DFT results

We ran HSE06 on r2SCAN geometries on an In atom (neighbours O at 2.04, 2.09, 2.10 and 2.10 Å; nearest metal Zn at 3.21 Å; 4.87 Å from the defect) at an O vacancy (charge +1; the missing O was bonded to 1 Ga and 2 Zn; nearest metals Ga at 1.9 Å, Zn at 2.3 Å, Zn at 2.3 Å, Zn at 3.1 Å and In at 3.7 Å) in low-density a-InGaZnO4 model with ρ = 5.24 g·cm⁻³ (remark: a learned potential made the glass; this form is never the stable one in HSE06) and found that its s-channel spin population in the atom's projector augmented-wave sphere is 0.001 electrons, its l = 1 projected spin population in the atom's PAW augmentation sphere is 0.000 electrons and its atomic d spin population ρ_d within the PAW radius is 0.000 electrons.
We ran HSE06 on r2SCAN geometries on a Zn atom (neighbours O at 1.97, 1.98, 1.99 and 2.04 Å; H at 1.76 Å; nearest metal Zn at 2.77 Å; 1.76 Å from the defect) at interstitial H (charge 0; as H on metal; nearest metals Zn at 1.8 Å, Zn at 1.8 Å, Zn at 2.4 Å, Zn at 3.0 Å and Zn at 3.1 Å) in amorphous indium zinc oxide with an atomic In:Zn ratio of 1:3 (remark: a learned potential made the glass; the structure isn't a minimum in HSE06; this form is never the stable one in HSE06) and found that its s-channel spin population in the atom's projector augmented-wave sphere is -0.013 electrons, its l = 1 projected spin population in the atom's PAW augmentation sphere is -0.005 electrons and its atomic d spin population ρ_d within the PAW radius is 0.071 electrons.
We ran r2SCAN on an In atom (neighbours O at 2.08, 2.09, 2.17, 2.17, 2.25 and 2.33 Å; nearest metal Ga at 3.38 Å; 4.96 Å from the defect) at an O vacancy (charge +1; the missing O was bonded to 2 In and 1 Ga; nearest metals Ga at 1.8 Å, In at 2.1 Å, In at 2.7 Å, In at 2.9 Å and In at 3.7 Å) in amorphous indium gallium oxide with an atomic In:Ga ratio of 3:1 (remark: a learned potential made the glass; this form is never the stable one in HSE06) and found that its s-channel spin population in the atom's projector augmented-wave sphere is 0.003 electrons, its l = 1 projected spin population in the atom's PAW augmentation sphere is 0.002 electrons and its atomic d spin population ρ_d within the PAW radius is 0.001 electrons.
When an In atom (neighbours O at 2.13, 2.16, 2.18 and 2.24 Å; nearest metal Zn at 3.23 Å; 1.96 Å from the defect) with the most spin in its sphere at an O vacancy (charge +1; the missing O was bonded to 2 In and 2 Zn; nearest metals Zn at 1.9 Å, In at 2.0 Å, In at 2.5 Å, Zn at 3.0 Å and Ga at 3.4 Å) in non-crystalline In–Ga–Zn oxide with [In]:[Ga]:[Zn] = 1:1:2 is calculated with HSE06 on r2SCAN geometries (remark: a learned potential made the glass; this form is never the stable one in HSE06), the s-channel spin population in the atom's projector augmented-wave sphere is 0.117 electrons, the l = 1 projected spin population in the atom's PAW augmentation sphere is 0.076 electrons and the atomic d spin population ρ_d within the PAW radius is 0.010 electrons.
We ran LAK on r2SCAN geometries on a Ga atom (neighbours O at 1.81, 1.86, 1.87 and 1.89 Å; nearest metal In at 2.92 Å; 3.98 Å from the defect) at an O vacancy (charge +1; the missing O was bonded to 1 In and 2 Ga; nearest metals Ga at 1.9 Å, In at 2.2 Å, Ga at 2.4 Å, Ga at 3.4 Å and Ga at 3.7 Å) in amorphous In-Ga oxide (In:Ga = 1:5) (remark: a learned potential made the glass; this form is never the stable one in HSE06) and found that its s-channel spin population in the atom's projector augmented-wave sphere is 0.003 electrons, its l = 1 projected spin population in the atom's PAW augmentation sphere is 0.002 electrons and its atomic d spin population ρ_d within the PAW radius is 0.001 electrons.
We ran LAK on r2SCAN geometries on a Zn atom (neighbours O at 1.98, 2.00, 2.05 and 2.16 Å; H at 1.76 Å; nearest metal Ga at 3.05 Å; 1.76 Å from the defect) at interstitial H (charge 0; as H on metal; nearest metals Zn at 1.8 Å, Ga at 2.6 Å, Ga at 2.7 Å, Ga at 2.8 Å and Ga at 2.9 Å) in amorphous gallium zinc oxide with an atomic Ga:Zn ratio of 1:1 (remark: a learned potential made the glass; this form is never the stable one in HSE06) and found that its s-channel spin population in the atom's projector augmented-wave sphere is -0.002 electrons, its l = 1 projected spin population in the atom's PAW augmentation sphere is 0.012 electrons and its atomic d spin population ρ_d within the PAW radius is 0.071 electrons.
We ran LAK on r2SCAN geometries on an O atom (neighbours Ga at 1.91 Å (which has 4 O), In at 2.12 Å (5 O), In at 2.19 Å (5 O); H at 2.20 Å; 2.2 Å from the defect) at interstitial H (charge 0; as H on metal; nearest metals Zn at 1.7 Å, In at 2.2 Å, In at 2.8 Å, In at 3.0 Å and Ga at 3.2 Å) in non-crystalline In–Ga–Zn oxide with [In]:[Ga]:[Zn] = 10:1:1 (remark: a learned potential made the glass; the structure isn't a minimum in HSE06; this form is never the stable one in HSE06) and found that its s-channel spin population in the atom's projector augmented-wave sphere is 0.007 electrons and its l = 1 projected spin population in the atom's PAW augmentation sphere is 0.137 electrons.
When a Zn atom (neighbours O at 1.91, 1.93, 1.94 and 2.03 Å; H at 1.76 Å; nearest metal Zn at 2.98 Å; 1.76 Å from the defect) at interstitial H (charge 0; as H on metal; nearest metals Zn at 1.8 Å, Zn at 1.8 Å, Zn at 2.1 Å, Zn at 2.4 Å and Ga at 3.0 Å) in amorphous In-Ga-Zn oxide (In:Ga:Zn = 1:3:6) is calculated with HSE06 on r2SCAN geometries (remark: a learned potential made the glass; the structure isn't a minimum in HSE06; this form is never the stable one in HSE06), the s-channel spin population in the atom's projector augmented-wave sphere is -0.011 electrons, the l = 1 projected spin population in the atom's PAW augmentation sphere is -0.011 electrons and the atomic d spin population ρ_d within the PAW radius is 0.087 electrons.
When an H atom (neighbours Zn at 1.70 Å (which has 4 O), In at 1.96 Å (4 O); nearest O at 2.17 and 2.39 Å) at interstitial H (charge 0; as H on metal; nearest metals Zn at 1.7 Å, In at 2.0 Å, Zn at 2.3 Å, In at 2.8 Å and In at 2.9 Å) in amorphous indium zinc oxide with an atomic In:Zn ratio of 1:2 is calculated with LAK on r2SCAN geometries (remark: a learned potential made the glass; the structure isn't a minimum in HSE06; this form is never the stable one in HSE06), the s-channel spin population in the atom's projector augmented-wave sphere is 0.144 electrons.
We ran HSE06 on r2SCAN geometries on a Ga atom (neighbours O at 1.84, 1.85, 1.87 and 1.88 Å; nearest metal In at 3.00 Å; 2.71 Å from the defect) at interstitial H (charge 0; as H on metal; nearest metals In at 2.2 Å, Ga at 2.7 Å, Ga at 2.9 Å, Zn at 3.0 Å and Zn at 3.0 Å) in non-crystalline In–Ga–Zn oxide with [In]:[Ga]:[Zn] = 1:3:2 (remark: a learned potential made the glass; this form is never the stable one in HSE06) and found that its s-channel spin population in the atom's projector augmented-wave sphere is -0.001 electrons, its l = 1 projected spin population in the atom's PAW augmentation sphere is -0.002 electrons and its atomic d spin population ρ_d within the PAW radius is 0.000 electrons.
We ran r2SCAN on an In atom (neighbours O at 2.09, 2.18, 2.20 and 2.42 Å; nearest metal Ga at 3.09 Å; 2.07 Å from the defect) with the most spin in its sphere at an O vacancy (charge +1; the missing O was bonded to 1 In and 2 Ga; nearest metals In at 2.1 Å, Ga at 2.3 Å, Ga at 2.4 Å, In at 3.1 Å and Ga at 3.5 Å) in amorphous indium gallium oxide with an atomic In:Ga ratio of 1:2 (remark: a learned potential made the glass; this form is never the stable one in HSE06) and found that its s-channel spin population in the atom's projector augmented-wave sphere is 0.197 electrons, its l = 1 projected spin population in the atom's PAW augmentation sphere is 0.086 electrons and its atomic d spin population ρ_d within the PAW radius is -0.002 electrons.
When an In atom (neighbours O at 2.07, 2.07, 2.09 and 2.17 Å; nearest metal Zn at 3.00 Å; 1.93 Å from the defect) at an O vacancy (charge +1; the missing O was bonded to 4 In; nearest metals In at 1.9 Å, In at 2.1 Å, In at 2.1 Å, In at 2.5 Å and Zn at 3.2 Å) in non-crystalline In–Ga–Zn oxide with [In]:[Ga]:[Zn] = 5:1:3 is calculated with HSE06 on r2SCAN geometries (remark: a learned potential made the glass; the structure isn't a minimum in HSE06; it may ionize in a larger cell; this form is never the stable one in HSE06), the s-channel spin population in the atom's projector augmented-wave sphere is 0.031 electrons, the l = 1 projected spin population in the atom's PAW augmentation sphere is 0.025 electrons and the atomic d spin population ρ_d within the PAW radius is 0.008 electrons.
When a Ga atom (neighbours O at 1.82, 1.84, 1.89 and 1.91 Å; H at 1.79 Å; nearest metal Ga at 3.05 Å; 1.79 Å from the defect) at interstitial H (charge 0; as H on metal; nearest metals Ga at 1.8 Å, Ga at 2.5 Å, Ga at 2.5 Å, Ga at 2.8 Å and Ga at 3.0 Å) in Ga2O3 (amorphous) is calculated with r2SCAN (remark: a learned potential made the glass; this form is never the stable one in HSE06), the s-channel spin population in the atom's projector augmented-wave sphere is -0.009 electrons, the l = 1 projected spin population in the atom's PAW augmentation sphere is 0.000 electrons and the atomic d spin population ρ_d within the PAW radius is 0.026 electrons.
When an O atom (neighbours Zn at 1.97 Å (which has 5 O), Zn at 1.97 Å (4 O), Zn at 2.00 Å (4 O); H at 2.26 Å; 2.26 Å from the defect) with the most spin in its sphere at interstitial H (charge 0; as H on metal; nearest metals Zn at 1.8 Å, Zn at 1.9 Å, Zn at 2.9 Å, Zn at 2.9 Å and Ga at 3.2 Å) in amorphous In-Ga-Zn oxide (In:Ga:Zn = 1:1:4) is calculated with LAK on r2SCAN geometries (remark: a learned potential made the glass; this form is never the stable one in HSE06), the s-channel spin population in the atom's projector augmented-wave sphere is 0.009 electrons and the l = 1 projected spin population in the atom's PAW augmentation sphere is 0.256 electrons.
We ran HSE06 on r2SCAN geometries on an O atom (neighbours Zn at 1.90 Å (which has 3 O), Zn at 2.00 Å (4 O), In at 2.05 Å (4 O); 2.77 Å from the defect) at an O vacancy holding one H (charge 0; as H on metal; the missing O was bonded to 1 In and 3 Zn; nearest metals Zn at 1.9 Å, Zn at 2.0 Å, In at 2.2 Å, Zn at 2.2 Å and Zn at 3.1 Å) in amorphous In-Ga-Zn oxide (In:Ga:Zn = 5:1:6) (remark: a learned potential made the glass; it may ionize in a larger cell; this form is never the stable one in HSE06) and found that its s-channel spin population in the atom's projector augmented-wave sphere is 0.007 electrons and its l = 1 projected spin population in the atom's PAW augmentation sphere is 0.016 electrons.
When a Zn atom (neighbours O at 1.89, 2.01, 2.02, 2.07 and 2.41 Å; nearest metal Zn at 2.72 Å; 4.25 Å from the defect) at an O vacancy (charge +1; the missing O was bonded to 2 Ga and 1 Zn; nearest metals Ga at 1.6 Å, Zn at 2.6 Å, Ga at 2.7 Å, Ga at 2.9 Å and Ga at 3.1 Å) in amorphous In-Ga-Zn oxide (In:Ga:Zn = 1:2:1) is calculated with r2SCAN (remark: a learned potential made the glass; this form is never the stable one in HSE06), the s-channel spin population in the atom's projector augmented-wave sphere is 0.002 electrons, the l = 1 projected spin population in the atom's PAW augmentation sphere is 0.001 electrons and the atomic d spin population ρ_d within the PAW radius is 0.001 electrons.
We ran r2SCAN on an O atom (neighbours In at 2.01 Å (which has 5 O), In at 2.04 Å (3 O), In at 2.11 Å (6 O); 2.74 Å from the defect) at an O vacancy holding one H (charge 0; as H on metal; the missing O was bonded to 4 In; nearest metals In at 2.1 Å, In at 2.1 Å, In at 2.6 Å, In at 2.6 Å and In at 2.9 Å) in non-crystalline In–Ga–Zn oxide with [In]:[Ga]:[Zn] = 3:1:1 (remark: a learned potential made the glass; it may ionize in a larger cell; this form is never the stable one in HSE06) and found that its s-channel spin population in the atom's projector augmented-wave sphere is 0.003 electrons and its l = 1 projected spin population in the atom's PAW augmentation sphere is 0.063 electrons.
When an In atom (neighbours O at 2.08, 2.12, 2.24, 2.26, 2.27 and 2.35 Å; nearest metal In at 2.89 Å; 5.55 Å from the defect) at an O vacancy holding one H (charge 0; as H on metal; the missing O was bonded to 2 In and 1 Zn; nearest metals In at 1.8 Å, Zn at 2.0 Å, In at 2.2 Å, In at 3.5 Å and Ga at 3.5 Å) in non-crystalline In–Ga–Zn oxide with [In]:[Ga]:[Zn] = 4:2:3 is calculated with r2SCAN (remark: a learned potential made the glass; it may ionize in a larger cell; this form is never the stable one in HSE06), the s-channel spin population in the atom's projector augmented-wave sphere is 0.002 electrons, the l = 1 projected spin population in the atom's PAW augmentation sphere is 0.002 electrons and the atomic d spin population ρ_d within the PAW radius is 0.001 electrons.
When a Zn atom (neighbours O at 1.93, 1.94, 2.00 and 2.29 Å; nearest metal Zn at 2.91 Å; 1.99 Å from the defect) at an O vacancy (charge +1; the missing O was bonded to 1 Ga and 3 Zn; nearest metals Ga at 1.6 Å, Zn at 2.0 Å, Zn at 2.2 Å, Zn at 2.3 Å and Zn at 3.2 Å) in amorphous gallium zinc oxide with an atomic Ga:Zn ratio of 1:2 is calculated with HSE06 on r2SCAN geometries (remark: a learned potential made the glass; this form is never the stable one in HSE06), the s-channel spin population in the atom's projector augmented-wave sphere is 0.007 electrons, the l = 1 projected spin population in the atom's PAW augmentation sphere is 0.012 electrons and the atomic d spin population ρ_d within the PAW radius is 0.009 electrons.
When an O atom (neighbours Ga at 1.85 Å (which has 4 O), Zn at 1.91 Å (4 O), Ga at 1.92 Å (5 O); 2.63 Å from the defect) at an O vacancy (charge +1; the missing O was bonded to 3 Ga; nearest metals Ga at 1.9 Å, Ga at 2.1 Å, Ga at 2.4 Å, Ga at 2.8 Å and Zn at 3.1 Å) in amorphous Ga-Zn oxide (Ga:Zn = 2:1) is calculated with LAK on r2SCAN geometries (remark: a learned potential made the glass; this form is never the stable one in HSE06), the s-channel spin population in the atom's projector augmented-wave sphere is 0.005 electrons and the l = 1 projected spin population in the atom's PAW augmentation sphere is 0.065 electrons.
When an O atom (neighbours Zn at 1.88 Å (which has 4 O), Zn at 1.91 Å (4 O), Zn at 1.91 Å (3 O); 3.13 Å from the defect) at an O vacancy (charge +1; the missing O was bonded to 4 Zn; nearest metals Zn at 1.8 Å, Zn at 2.1 Å, Zn at 2.3 Å, Zn at 2.6 Å and Zn at 3.6 Å) in amorphous indium zinc oxide with an atomic In:Zn ratio of 1:5 is calculated with LAK on r2SCAN geometries (remark: a learned potential made the glass; it may ionize in a larger cell; this form is never the stable one in HSE06), the s-channel spin population in the atom's projector augmented-wave sphere is 0.007 electrons and the l = 1 projected spin population in the atom's PAW augmentation sphere is 0.051 electrons.
We ran HSE06 on r2SCAN geometries on an O atom (neighbours Zn at 1.96 Å (which has 3 O), Zn at 1.97 Å (4 O), In at 2.20 Å (4 O); 2.6 Å from the defect) at an O vacancy (charge +1; the missing O was bonded to 1 In and 2 Zn; nearest metals Zn at 1.6 Å, In at 2.0 Å, Zn at 2.5 Å, Zn at 3.3 Å and Zn at 3.4 Å) in non-crystalline In–Ga–Zn oxide with [In]:[Ga]:[Zn] = 2:1:3 (remark: a learned potential made the glass; the structure isn't a minimum in HSE06; it may ionize in a larger cell; this form is never the stable one in HSE06) and found that its s-channel spin population in the atom's projector augmented-wave sphere is 0.014 electrons and its l = 1 projected spin population in the atom's PAW augmentation sphere is 0.117 electrons.
We ran HSE06 on r2SCAN geometries on a Zn atom (neighbours O at 1.95, 1.97 and 2.06 Å; nearest metal Zn at 2.70 Å; 1.8 Å from the defect) at an O vacancy (charge +1; the missing O was bonded to 1 Ga and 2 Zn; nearest metals Zn at 1.5 Å, Zn at 1.8 Å, Ga at 2.9 Å, Zn at 3.0 Å and Zn at 3.5 Å) in amorphous Ga-Zn oxide (Ga:Zn = 1:5) (remark: a learned potential made the glass; it may ionize in a larger cell; this form is never the stable one in HSE06) and found that its s-channel spin population in the atom's projector augmented-wave sphere is 0.041 electrons, its l = 1 projected spin population in the atom's PAW augmentation sphere is 0.027 electrons and its atomic d spin population ρ_d within the PAW radius is 0.027 electrons.
We ran r2SCAN on a Ga atom (neighbours O at 1.87, 1.94, 2.02 and 2.04 Å; H at 1.68 Å; nearest metal Ga at 3.02 Å; 1.68 Å from the defect) at an O vacancy holding one H (charge 0; as H on metal; the missing O was bonded to 3 Ga; nearest metals Ga at 1.5 Å, Ga at 1.8 Å, Ga at 2.1 Å, Ga at 3.2 Å and Ga at 3.7 Å) in amorphous Ga-Zn oxide (Ga:Zn = 5:1) (remark: a learned potential made the glass; this form is never the stable one in HSE06) and found that its s-channel spin population in the atom's projector augmented-wave sphere is 0.022 electrons, its l = 1 projected spin population in the atom's PAW augmentation sphere is 0.035 electrons and its atomic d spin population ρ_d within the PAW radius is 0.008 electrons.
When an O atom (neighbours Ga at 2.02 Å (which has 5 O), In at 2.07 Å (4 O), In at 2.11 Å (5 O); 2.94 Å from the defect) at an O vacancy (charge +1; the missing O was bonded to 4 In; nearest metals In at 2.1 Å, In at 2.2 Å, In at 2.4 Å, In at 2.5 Å and Ga at 3.4 Å) in amorphous indium gallium oxide with an atomic In:Ga ratio of 2:1 is calculated with LAK on r2SCAN geometries (remark: a learned potential made the glass; it may ionize in a larger cell; this form is never the stable one in HSE06), the s-channel spin population in the atom's projector augmented-wave sphere is 0.007 electrons and the l = 1 projected spin population in the atom's PAW augmentation sphere is 0.063 electrons.